How well do first-principles methods describe CaAgF4 (I4/mcm)?

Lattice constant c. Calculations give 10.87 Å with DFT-r2SCAN. Experiment gives 10.86 Å (KBrF4 type).

Lattice constant a. Calculations give 5.509 Å with DFT-r2SCAN. In the lab it is 5.493 Å (KBrF4 type).